{"compound": "rhombohedral ZrNbC2", "space_group": "No. 166", "method": "r²SCAN", "density [g/cm^3]": 7.16, "E_hull (compound itself excluded from the hull) [meV/atom]": -4, "crystal binding energy relative to isolated atoms [eV atom⁻¹]": 7.68, "DOS(E_F) [per eV per atom]": 0.31}